Calculated properties

PBE0-D3(BJ) run on gaseous BH3(py), py: pyridine finished: magnitude of the dipole moment = 6.50 D, E(HOMO) = -7.32 eV, calculated E_gap (HOMO-LUMO) = 5.35 eV, zero-point correction = 319.9 kJ mol⁻¹, standard molar entropy at 298 K = 331 J/(mol K), wavenumber of the strongest IR-active mode in the harmonic approximation = 2476 cm^-1
ωB97M-V without VV10//ωB97X-D3(BJ) run on gaseous InMe(acac), name: (acetylacetonato)(methyl)indium finished: magnitude of the dipole moment = 2.12 D
PBE0-D3(BJ) run on gaseous Ni(CO)3(PEt3) finished: magnitude of the dipole moment = 4.59 D, E(HOMO) = -6.27 eV, calculated E_gap (HOMO-LUMO) = 5.83 eV, zero-point correction = 591.7 kJ mol⁻¹, standard molar entropy at 298 K = 585 J/(mol K), wavenumber of the strongest IR-active mode in the harmonic approximation = 2094 cm^-1
scalar-relativistic r2SCAN run on free pair of neutral lithium and rhodium atoms, lowest electronic state found, positive if the Rh end is positive finished: μ(R = 0.1 Å) = 1.29 D, μ(R = 0.125 Å) = 1.38 D, μ(R = 0.15 Å) = 1.42 D, μ(R = 0.2 Å) = 1.43 D, μ(R = 0.25 Å) = 1.52 D, μ(R = 0.3 Å) = 1.69 D
ωB97M-V without VV10//ωB97X-D3(BJ) run on gaseous Si(vinyl)2, name: divinylsilicon finished: magnitude of the dipole moment = 1.20 D
rev-vdW-DF2 run on gaseous Ga(C13H20N2O2)Cl (C13H20N2O2 has SMILES CC([O-])=CC(C)=NCCCN=C(C)C=C(C)[O-]), from the crystal with space group P-1, 2 formula units per primitive cell finished: net dipole moment = 6.19 D, mean bond length ⟨d(Ga–Cl)⟩ = 2.215 Å, mean bond length ⟨d(Ga–O)⟩ = 1.956 Å, mean bond length ⟨d(Ga–N)⟩ = 2.022 Å
PBE0-D3(BJ) run on gaseous Nb(NtBu)F3 finished: magnitude of the dipole moment = 2.22 D, E(HOMO) = -8.04 eV, calculated E_gap (HOMO-LUMO) = 6.70 eV, zero-point correction = 349.4 kJ mol⁻¹, standard molar entropy at 298 K = 451 J/(mol K), wavenumber of the strongest IR-active mode in the harmonic approximation = 687 cm^-1
PBE0-D3(BJ) run on gaseous AlH2(NiPr2) finished: magnitude of the dipole moment = 1.30 D, E(HOMO) = -6.35 eV, calculated E_gap (HOMO-LUMO) = 5.55 eV, zero-point correction = 548.2 kJ mol⁻¹, standard molar entropy at 298 K = 423 J/(mol K), wavenumber of the strongest IR-active mode in the harmonic approximation = 1924 cm^-1
ωB97M-V without VV10//ωB97X-D3(BJ) run on gaseous CrBr, name: chromium monobromide finished: magnitude of the dipole moment = 5.84 D
PBE0-D3(BJ) run on gaseous ReCl5 finished: magnitude of the dipole moment = 0.00 D, E(HOMO) = -7.81 eV, calculated E_gap (HOMO-LUMO) = 3.21 eV, zero-point correction = 17.8 kJ mol⁻¹, standard molar entropy at 298 K = 405 J/(mol K), wavenumber of the strongest IR-active mode in the harmonic approximation = 364 cm^-1
ωB97M-V without VV10//ωB97X-D3(BJ) run on gaseous TiF4(NMe3), name: tetrafluoro(trimethylamine)titanium finished: magnitude of the dipole moment = 5.35 D
ωB97M-V without VV10//ωB97X-D3(BJ) run on gaseous InMe(SiH3), name: methyl(silyl)indium finished: magnitude of the dipole moment = 0.93 D